First-principles data

formula, space group, system, functional, result, experiment
NaLuS2, R-3m, -, HSEsol, theoretical band gap E_g 3.1 eV, -
Mn2Mo3O8, "R3m, #160", -, r2SCAN+U, "min(donor d weight at VB edge, acceptor d weight at CB edge) 33 %", -
Tc5SiB2, I4/mcm, -, r2SCAN, volume 12 Å^3/atom, -
MgCd2S3, "Cmc21, #36", -, HSE06 with spin-orbit coupling, minimum direct gap minus fundamental gap from HSE06 with spin-orbit coupling 0.00 eV; HSE06 band gap reduction due to spin-orbit coupling 0.02 eV, -
potassium aluminium tetrafluoride, "P4/mbm, #127", -, r2SCAN+rVV10, density ρ 3.09 g/cm^3; formation energy with respect to competing phases -2 meV/atom; energy of cohesion 5.06 eV per atom, -
Li13Cr5O18, "Fddd, #70", -, r2SCAN+U+rVV10, density ρ 3.62 g/cm^3; formation energy with respect to competing phases 51 meV/atom, -
inverse perovskite Eu3PbO, -, -, r2SCAN, density ρ 8.85 g/cm^3; formation energy with respect to competing phases -72 meV/atom; energy of cohesion 4.14 eV per atom; Fermi-level density of states 0.40 per eV per atom, -
K4ZnSb2, "R-3m, #166", -, r2SCAN+rVV10, density ρ 2.64 g/cm^3; formation energy with respect to competing phases 7 meV/atom; energy of cohesion 2.11 eV per atom, -
Mn2Pt3O8, "R-3m, #166", -, r2SCAN+U, formation enthalpy -1.0 eV per atom, -
KTl3Br4, "Pm-3m, #221", -, r2SCAN+rVV10, formation enthalpy -1.2 eV per atom, -
NaIn2, "Imma, #74", -, r2SCAN, formation enthalpy -0.2 eV per atom, -
LiAlVO4, "Imma, #74", -, r2SCAN+U, site magnetic moment (max.) 0.78 μ_B; J_s 0.00 T; energy change from FM to the most stable non-FM ordering -16 meV per magnetic atom, -
Mg3Au2In3Ga, I4mm, -, PBE, volume 22 Å^3/atom, -
Li2ZnGe, "Pmmn, #59", -, r2SCAN, density ρ 4.28 g/cm^3; formation energy with respect to competing phases 101 meV/atom; energy of cohesion 2.41 eV per atom; Fermi-level density of states 0.19 per eV per atom, "Li2ZnGe (low-temperature β, Li2ZnSi type, P-3m1): density 3.77 g/cm³ (X-ray density, X-ray diffraction)"
BaSrScOsO6, F-43m, -, r2SCANh, volume 13 Å^3/atom, -
CsTlNiF6, "F-43m, #216", -, r2SCAN+U, volume 17 Å^3/atom, -
Ta2FePtSn2, R3m, no spin, r2SCAN, volume 19 Å^3/atom, -
NaTiCl4, "Cmcm, #63", -, r2SCAN+rVV10, site magnetic moment (max.) 0.79 μ_B; J_s 0.00 T; energy change from FM to the most stable non-FM ordering -26.4 meV per magnetic atom, -
Ti4TcSi3, "I4/mcm, #140", -, r2SCAN, volume 15 Å^3/atom, -
Li13Co6RuO20, "P1, #1", -, r2SCAN+U, formation enthalpy -1.7 eV per atom, -
NaGdSiSe4, "Pnma, #62", transition: Néel, "r2SCAN fit to orders, Monte Carlo", T_N from exchange constants fitted to spin-configuration energies 1 K, -
ZnTaO3F, "Pc, #7", -, G0W0 with spin-orbit coupling, theoretical band gap E_g 6.1 eV, -
Lu2MnCrO7, "P41, #76", -, r2SCAN+U, density ρ 7.95 g/cm^3; formation energy with respect to competing phases 13 meV/atom, -
G-phase Ti6Co16Si7, -, -, r2SCAN, density ρ 6.97 g/cm^3; formation energy with respect to competing phases 69 meV/atom; energy of cohesion 5.24 eV per atom; Fermi-level density of states 0.51 per eV per atom, -
Cs2CuF6, "I4/mmm, #139", -, r2SCAN+rVV10, density ρ 4.31 g/cm^3; energy of cohesion 3.49 eV per atom, -
Bi2HgTiO6, R3, -, HSE06, net magnetization 0.0 Bohr magnetons per atom, -
ThFe8Ga4, "I4/mmm, #139", -, r2SCAN, theoretical band gap E_g 0.0 eV, -
LVOP, "Cmme, #67", -, r2SCAN, density ρ 3.21 g/cm^3; energy of cohesion 5.53 eV per atom, -
Cs2Pb2O3, "I213, #199", -, r2SCAN, density ρ 6.36 g/cm^3; formation energy with respect to competing phases -52 meV/atom; energy of cohesion 3.61 eV per atom, -
GeVO4, "Pmmm, #47", -, r2SCAN+U, formation enthalpy -2.2 eV per atom, -
AgHgSBr, Pmma, -, HSE06+D3, formation enthalpy -0.3 eV per atom, -
Ag5Zn2Fe3O10, "C2/m, #12", -, r2SCAN, density ρ 6.95 g/cm^3; formation energy with respect to competing phases 6 meV/atom; energy of cohesion 4.02 eV per atom, -